Computed values

Q: What does HSE03 give for the (001) facet of ScMnGe in #129 (13.4 Å thin film)?
A: The magnetic moment is 1.25 Bohr magnetons per atom.

Q: What does r²SCAN+D3(BJ) give for MgHfAs2 in #166?
A: The average DOS within approximately ±0.2 eV of the Fermi level is 0.147 states/eV per atom.

Task: estimate the OFR2 result for a neutral zirconium vacancy defect (14-fold site) in Zr6IrTe2 in #157 (27-atom host supercell).
Answer: average DOS within approximately ±0.4 eV of the Fermi level 0.763 states/eV per atom

Task: estimate the MACE-MPA-0 (machine-learned potential) result for Ca3Pt3Ni2PdGe6 in #22.
Answer: ΔE_f -0.68 eV per atom

Q: What does vdW-DF2 give for YRu4P2 in #136?
A: The average DOS within approximately ±0.4 eV of the Fermi level is 0.768 states/eV per atom.

Task: estimate the HISS+SOC result for the (110) facet of TaNbVW in #216 (6.7 Å thin film).
Answer: average DOS within approximately ±0.2 eV of the Fermi level 0.801 states/eV per atom

Q: What does rVV10 give for a sheet of AuTlBr4 in C2/m (4 layers)?
A: The E_vac − E_CBM is 6.15 eV.

Task: estimate the r²SCAN+D3(BJ) result for bromine replacing sulfur (site 1 of 3) in TeS in #1 (doped with 3.7% bromine).
Answer: unit cell dimension a 4.268 Å, b lattice parameter 4.471 Å, c-axis lattice parameter 10.29 Å, average of the 2 shortest interatomic distances from the doping site 2.979 Å and relative variation of the volume per atom 1.779 %

Task: estimate the vdW-DF-cx result for a neutral O vacancy (site 2 of 4) in CdZn6O7 in C2 (28-atom cell, from the pure elements) (remark: doubtful: it includes the strain energy of another functional's geometry).
Answer: defect formation energy 4.44 eV

Q: What does PBEsol give for Rb2TiBr2Cl4 in I4/mmm?
A: The ΔE_f is -1.81 eV per atom.

Task: estimate the r²SCAN result for indium replacing lead (next to 6 Se) in ordered PbS0.4Se0.6 in #12 (substituted fraction x = 1/15) (remark: doubtful: the moment doesn't fit the electron count, so bands are partly filled on this k-mesh).
Answer: total spin magnetic moment of the cell 0.801 Bohr magnetons and maximum local spin moment 0.188 Bohr magnetons

Q: What does r²SCAN+rVV10 give for Zr3CoNiSi3 in Amm2?
A: The average DOS within approximately ±0.4 eV of the Fermi level is 0.653 states/eV per atom.